{"formula": "tetragonal Al3Fe2", "sg": "I4/mmm, No. 139", "xc": "WC", "net magnetic moment [μB/atom]": 0.03}
{"formula": "Na2ReI6", "sg": "P-31m", "xc": "M06-SX", "remark": "not the ground state", "net magnetic moment [μB/atom]": 0.11}
{"formula": "tetragonal Au8NbTi", "sg": "P4/m, No. 83", "xc": "WC", "net magnetic moment [μB/atom]": 0.08}
{"formula": "Ni2PdFe2Mn", "case": "(110) surface slab, thickness t ≈ 7 Å", "xc": "mBEEF", "net magnetic moment [μB/atom]": 2.00}
{"formula": "(110)-oriented tetragonal Zn3FeSc4 surface", "sg": "P4/mmm, No. 123", "case": "11.3 Å thick film", "xc": "DFT-HSE06", "net magnetic moment [μB/atom]": 0.07}
{"formula": "tetragonal Co2Mo2W", "sg": "I4mm, No. 107", "xc": "DFT-r2SCAN", "net magnetic moment [μB/atom]": 0.39}
{"formula": "(100)-oriented anti-ThCr2Si2-type BiGd2O2 surface", "case": "7.7 Å thick film", "xc": "DFT-r2SCAN", "net magnetic moment [μB/atom]": 2.87}
{"formula": "Co2FeB", "case": "(010) surface slab, roughly 10 Å in thickness, outermost Co sites occupied by Mn", "xc": "HSEsol", "net magnetic moment [μB/atom]": 1.97}
{"formula": "IrLaGeN", "case": "(100) surface slab, about 10 Å thick, orientation given in the ordered crystal's axes, with cobalt in place of the outermost iridium", "xc": "DFT-r2SCAN", "net magnetic moment [μB/atom]": 0.09}
{"formula": "Rb2MnCu2Te4", "case": "(110) film, about 8 Å thick (on the ordered crystal's own axes), with Se for the outermost Te", "xc": "DFT-r2SCAN", "net magnetic moment [μB/atom]": 0.33}
{"formula": "VK2Br6", "case": "(111) surface slab, around 12 Å in thickness, indices relative to the ordered structure's axes", "xc": "DFT-PBEsol", "net magnetic moment [μB/atom]": 0.11}
{"formula": "monoclinic ZnPt3Ti2", "sg": "C2/m, No. 12", "xc": "DFT-PBEsol", "net magnetic moment [μB/atom]": 0.07}